1. Hf<sub>2</sub>CSn MAX phase (P6<sub>3</sub>/mmc): vdW-DF-cx N(E) within ~0.4 eV of E<sub>F</sub> 0.354 states/eV per atom
2. TiW<sub>3</sub>Al<sub>2</sub>C<sub>2</sub> (P3m1), substitutional Ta on the W site (site 2 of 3), site fraction 1/12: PBE N(E) within ~0.4 eV of E<sub>F</sub> 0.445 states/eV per atom
3. LaHg<sub>2</sub> (P6/mmm): r2SCAN N(E) within ~0.4 eV of E<sub>F</sub> 0.641 states/eV per atom
4. rutile VO2 (P42/mnm): r2SCAN N(E) within ~0.4 eV of E<sub>F</sub> 0.468 states/eV per atom, spin polarization P close to the Fermi level 99.60 %, highest spin magnetic moment among all atomic sites 1.117 Bohr magnetons
5. TaWAs<sub>2</sub> (Pmm2): r2SCAN N(E) within ~0.4 eV of E<sub>F</sub> 0.377 states/eV per atom
6. Li2Mg3As2Se (P4/mmm), Bi substituting for Se, 1 in 4: PBE+D3(BJ) (remark: doubtful) N(E) within ~0.4 eV of E<sub>F</sub> 0.296 states/eV per atom
7. AuCuSn8 (C222), Sb substituting for Sn (site 2 of 2), 12.5% Sb: revPBE N(E) within ~0.4 eV of E<sub>F</sub> 0.419 states/eV per atom
8. V<sub>6</sub>CoNi (Pm-3): PBEsol N(E) within ~0.4 eV of E<sub>F</sub> 1.085 states/eV per atom
9. Fe<sub>3</sub>Co<sub>2</sub>Ni (P4/mmm), substitutional Pt on the Fe site (next to 4 Co, 6 Fe and 4 Ni), dopant: Pt, 16.7%: LDA N(E) within ~0.4 eV of E<sub>F</sub> 0.979 states/eV per atom, spin polarization P close to the Fermi level -53.86 %, total spin magnetic moment of the cell 21.71 Bohr magnetons, highest spin magnetic moment among all atomic sites 2.843 Bohr magnetons
10. TaTe<sub>2</sub> (P6<sub>3</sub>/mmc): PBE+D3(BJ) N(E) within ~0.4 eV of E<sub>F</sub> 0.668 states/eV per atom
11. H-phase Ti<sub>2</sub>AlC: r2SCAN N(E) within ~0.4 eV of E<sub>F</sub> 0.364 states/eV per atom
12. ordered Sn<sub>0.125</sub>Ge<sub>0.875</sub> (Amm2), neutral Sn on the Ge site (site 5 of 5), simulation box of 32 atoms: PBEsol N(E) within ~0.4 eV of E<sub>F</sub> 0.064 states/eV per atom